Simulation summary

formula; symmetry; system; theory; remark; result
GaAlN₂; Cm; -; DFT (r2SCAN); doubtful: it includes the strain energy of another functional's geometry; ΔE_f -1.13 eV/atom
TiCoTe₄; P2/m; -; DFT (PBEsol); -; ΔE_f -0.39 eV/atom
Ta₄Nb₄SiCN₄; C222; -; DFT (PBE); doubtful: it includes the strain energy of another functional's geometry; ΔE_f -0.57 eV/atom
tetragonal WB; -; ε_[110] = -3%, uniaxial; SevenNet-0 (machine-learned potential); -; "E_strain 3.009 meV per atom; tension-positive uniaxial stress -3.387 GPa"